DFT results

HSE06 hybrid DFT predicts that AsKNa$_2$ (R3m) has a calculated direct band gap of 0.485 eV.
HSE06 hybrid DFT gives AsBiCa$_2$K$_2$ (P4mm) (+0.75% biaxial strain in the (001) plane) a calculated direct band gap of 1.668 eV.
DFT (PBEsol) predicts that GeSi$_2$ (P3m1) (-2.4% uniaxial strain along [0001]) has a calculated direct band gap of 0.826 eV.
r²SCANh gives PbSSeZn (P3m1) a calculated direct band gap of 2.181 eV.
HSE06 hybrid DFT predicts that BSi2As (I-42d) (at 4.5 GPa) has a calculated direct band gap of 0.548 eV.
DFT-LDA gives H$_6$LiRuTl (P312) a calculated direct band gap of 1.310 eV.
HSE06 hybrid DFT gives Cd$_2$Hg$_3$SSe$_4$ (R3m) a calculated direct band gap of 0.400 eV.
HSE06 hybrid DFT gives 2H-zinc monosulfide (+6.75% shear strain between [0001] and [11-20]) a calculated direct band gap of 3.172 eV. Experiment gives unstrained ZnS (2H, P63mc) a band gap of 3.91 eV (2 K, gap at Gamma).
HSE06 hybrid DFT predicts that BrCs$_2$IO$_8$ (I-4m2) (+0.5% biaxial strain in the (001) plane) has a calculated direct band gap of 4.641 eV.
GAM gives bismuth oxyselenide (I4/mmm) (-1% uniaxial strain along [100]) a calculated direct band gap of 0.998 eV.
HSE06 hybrid DFT gives Hg3BiClI2 (Pm) a calculated direct band gap of 0.249 eV.
SOGGA11 predicts that IrPTe (P2$_1$3) has a calculated direct band gap of 1.439 eV.
LC-ωPBE gives Ag3TiF7 (Cm) a calculated direct band gap of 9.735 eV.
r²SCAN-L predicts that Sc3Al2N5 (R-3m) has a calculated direct band gap of 1.757 eV.
SCAN gives carborundum (P4$_2$/mnm) (+1.6% biaxial strain in the (001) plane) a calculated direct band gap of 3.458 eV. Experimentally, unstrained SiC (cubic, F-43m) has a smallest direct gap of 6.0 eV (300 K).
r2SCAN meta-GGA gives Mg$_5$Te$_6$Zn (P-31m) a calculated direct band gap of 0.309 eV.